Computed values

1T-niobium ditelluride
functional: OFR2
remark: doubtful: it includes the strain energy of another functional's geometry
relative total energy (C2/m phase taken as zero): 36.67 meV atom⁻¹